Simulation summary

Formula & Functional & Remark & Maximum zone-center phonon frequency (no LO-TO splitting) [cm^-1] \\
\hline
α2-Ti$_3$Ga & r2SCAN & without LO-TO splitting & 299 \\